{"formula": "monoclinic Sr2Cu2HfSe5", "sg": "C2/m", "xc": "MACE-MPA-0 (machine-learned potential)", "polycrystalline shear modulus in the Voigt-Reuss-Hill approximation [GPa]": 23.29, "aggregate Young's modulus Y (VRH) [GPa]": 59.50, "isotropic Poisson ratio (VRH)": 0.277, "speed of sound (longitudinal, polycrystalline) [km/s]": 3.525, "isotropic aggregate VS [km/s]": 1.957, "elastic Debye temperature θD [K]": 225.3}
{"formula": "rhombohedral CaScSe2", "sg": "R-3m", "case": "on the lattice of CaYSe2", "xc": "GGA-PBEsol", "ρph(300 K) in the ab plane [μΩ-cm]": 36.10, "c-axis electron-phonon resistivity at room temperature [μΩ-cm]": 50.12, "λ": 0.373, "electron mean free path (EMFP) at room temperature [nm]": 4.642}
{"formula": "tetragonal Rb2SeCl4IBr", "sg": "I4mm", "case": "+2.25% shear strain between [100] and [001]", "xc": "HSE06", "calculated band-gap energy [eV]": 2.37}
{"formula": "TiCo3Ga4", "sg": "P4/mmm", "xc": "GGA-PBEsol", "elastic modulus C33 [GPa]": 220.2, "elastic modulus C44 [GPa]": 124.1, "isotropic Poisson ratio (VRH)": 0.291, "speed of sound (longitudinal, polycrystalline) [km/s]": 5.833, "isotropic aggregate VS [km/s]": 3.165, "elastic Debye temperature θD [K]": 454.6}